- tetragonal CaAg$_{2}$Se$_{2}$ [No. 139]: DFT-PBEsol computed minimum vertical band gap 0.636 eV